At the DFT (PBEsol) level, Ti2Mo9Cu [C2/m] shows a shortest distance from Ti to its first shell of neighbours of 2.655 Å and a longest distance from Ti to its first shell of neighbours of 3.181 Å.